DFT results

1. ScK5O4 (Pmmn), 300 K: r²SCAN median mean free path Λ of thermal energy carriers 14 nm, median group velocity of heat-carrying phonons 2.4 km s⁻¹, thermal-conductivity-weighted median phonon lifetime 4.9 ps
2. ZnMo2O7 (P21): r²SCAN (remark: signs depend on the cell's orientation) piezoelectric modulus d14 10.1 pC/N, piezoelectric modulus d16 -0.4 pC/N, piezoelectric modulus d21 -10.8 pC/N, piezoelectric modulus d22 -3.4 pC/N, piezoelectric modulus d23 -6.6 pC/N, piezoelectric modulus d25 12.8 pC/N
3. YbLaO3 (Pnma): r2SCAN and HSE06 centre of the most intense infrared absorption band 226 cm⁻¹, intensity of the strongest IR band 710 km/mol, total IR intensity 4535 km/mol, highest polar LO phonon frequency 612 cm⁻¹
4. tetragonal Ru2Si3 (P-4c2), holes: HSE06 with spin–orbit coupling Seebeck coefficient at 600 K and a carrier concentration of 1e+18 cm⁻³ 472 μV/K, Seebeck coefficient at 600 K and a carrier concentration of 1e+19 cm⁻³ 278 μV/K, Seebeck coefficient at 600 K and a carrier concentration of 1e+20 cm⁻³ 116 μV/K, Seebeck coefficient at 600 K and a carrier concentration of 1e+21 cm⁻³ 65 μV/K
5. B1 BaSe: r2SCAN+rVV10 single-axis rms displacement u_rms (Ba, 0 K) 0.040 Å, single-axis rms displacement u_rms (Se, 0 K) 0.047 Å
6. Pr4O8PCl (Pmn2_1): r²SCAN (remark: 4f levels left out) ΔE_hull 2 meV atom⁻¹, ρ_calc 5.58 g/cm3
7. D022 Al3Ta (I4/mmm): r²SCAN phonon cutoff energy 50 meV
8. IrAsTe (P2_13): r²SCAN specific heat capacity at constant volume cV (T = 298 K) 0.178 J/g·K
9. beta-GaS (P63/mmc), holes: PBEsol on HSE06 bands carrier drift mobility in the a direction at room temperature 21 cm²/(V s), drift mobility along the c axis at room temperature 140 cm²/(V s)
10. ordered Hf0.5Ti0.5S3 (Pm), hole transport: r2SCAN with spin–orbit coupling (remark: The undoped crystal's own electrons and holes change the coefficient by 10 μV/K or more up to 10¹⁹ per cm³ at 900 K, and the second set's often at heavier doping and lower temperature too. Those values hang on the gap, and on giving electrons and holes the same relaxation time. r2SCAN usually makes a gap too narrow. HSE06 gives these bands a gap of 1.46 eV) Seebeck coefficient at room temperature and a carrier concentration of 1e+18 cm⁻³ 563 μV/K, Seebeck coefficient at room temperature and a carrier concentration of 1e+19 cm⁻³ 366 μV/K, Seebeck coefficient at room temperature and a carrier concentration of 1e+20 cm⁻³ 183 μV/K, Seebeck coefficient at room temperature and a carrier concentration of 1e+21 cm⁻³ 66 μV/K
11. Ba7PdB6O18 (R-3), conduction electrons: r2SCAN with spin–orbit coupling (remark: The electrons are so heavy that they may hop rather than move in bands, which the calculation assumes) Seebeck coefficient at room temperature and a carrier concentration of 1e+18 cm⁻³ -781 μV/K, Seebeck coefficient at room temperature and a carrier concentration of 1e+19 cm⁻³ -583 μV/K, Seebeck coefficient at room temperature and a carrier concentration of 1e+20 cm⁻³ -384 μV/K, Seebeck coefficient at room temperature and a carrier concentration of 1e+21 cm⁻³ -177 μV/K
12. VNaTeO5 (P2_1/c): r²SCAN centre of the most intense infrared absorption band 610 cm⁻¹, intensity of the strongest IR band 1041 km/mol, total IR intensity 6594 km/mol, highest polar LO phonon frequency 984 cm⁻¹
13. PbTm3C (Pm-3m): r²SCAN maximum phonon frequency 530 cm⁻¹, centroid of the phonon DOS 171 cm⁻¹, Debye temperature from the mean phonon frequency 328 K, width of the largest phonon bandgap 220 cm⁻¹, zero-point energy 31.8 meV atom⁻¹, specific heat capacity at constant volume cV (T = 298 K) 0.158 J/g·K
14. AuSiAs (C2): HSE06 with spin–orbit coupling intrinsic carrier concentration ni at T = 600 K 2.6e+16 per cm³, intrinsic carrier concentration ni at T = 900 K 8.3e+17 per cm³
15. PdSbSe (P2_13): r²SCAN electron–phonon mass-enhancement parameter λ 0.43, percentage of the electron-phonon coupling constant λ from the three lowest branches 12 %, superconducting Tc 0.41 K, superconducting critical temperature Tc (anisotropic calculation) 0.55 K, superconducting transition temperature from the McMillan formula 0.48 K, Allen–Dynes Tc 0.48 K [experiment: PdSbSe (phase not stated): superconducting temperature 1 K]
16. OsZrSi (Pnma), conduction electrons: HSE06 with spin–orbit coupling Seebeck coefficient at 900 K and a carrier concentration of 1e+18 cm⁻³ -17 μV/K, Seebeck coefficient at 900 K and a carrier concentration of 1e+19 cm⁻³ -22 μV/K, Seebeck coefficient at 900 K and a carrier concentration of 1e+20 cm⁻³ -77 μV/K, Seebeck coefficient at 900 K and a carrier concentration of 1e+21 cm⁻³ -169 μV/K
17. UCa3O6 (R-3): r²SCAN ΔE_hull 0.0 meV atom⁻¹, cohesive energy 6.30 eV atom⁻¹, ρ_calc 4.95 g/cm3, heat of formation with spin-orbit effects included -3.449 eV atom⁻¹ [experiment: UCa3O6 (phase not stated): formation enthalpy -3305.4 kJ/mol (298.15 K, solution calorimetry)]
18. Sr2CaWO6 (I4/m), holes: HSE06 with spin–orbit coupling maximum S²σ/τ at room temperature 28 ×10¹⁰ W/(m K² s), maximum S²σ/τ at 600 K 32 ×10¹⁰ W/(m K² s), maximum S²σ/τ at 900 K 34 ×10¹⁰ W/(m K² s)
19. BaCu(SeO3)2 (Pmn21): r2SCAN and HSE06 elastic stiffness C11 76.9 GPa, elastic stiffness C12 33.2 GPa, elastic stiffness C13 33.3 GPa, elastic stiffness C22 51.4 GPa, elastic stiffness C23 29.5 GPa, elastic stiffness C33 92.9 GPa
20. CuNiO2 (C2/m): r2SCAN+U single-axis rms displacement u_rms (Cu, 0 K) 0.039 Å, single-axis rms displacement u_rms (Ni, 0 K) 0.038 Å, single-axis rms displacement u_rms (O, 0 K) 0.053 Å
21. wolframite-type TaGaO4, 600 K: r²SCAN size of cubic forces relative to harmonic forces in per cent for classical thermal motion 18, 4ph percentage of the scattering rate of heat-carrying modes 7, percentage of lattice thermal conductivity from wave-like tunnelling 16
22. NbGaCa2O6 (P2_1/c): r²SCAN single-axis rms displacement u_rms (Ca, 0 K) 0.048 Å, single-axis rms displacement u_rms (Ga, 0 K) 0.035 Å, single-axis rms displacement u_rms (Nb, 0 K) 0.031 Å, single-axis rms displacement u_rms (O, 0 K) 0.056 Å
23. Cr2CoSe4 (C2/m): r²SCAN root mean square displacement (RMSD) of Se along the crystallographic a axis at 298 K 0.084 Å, root-mean-square displacement of selenium atoms along b at 298 K 0.079 Å, root-mean-square displacement of selenium along the c axis at 298 K 0.077 Å
24. CuHgSI (Pna21): r2SCAN+rVV10 and r2SCAN (remark: signs depend on the cell's orientation) e15 0.19 C m⁻², e24 0.23 C m⁻², e31 -0.03 C m⁻², e32 0.20 C m⁻², e33 0.27 C m⁻²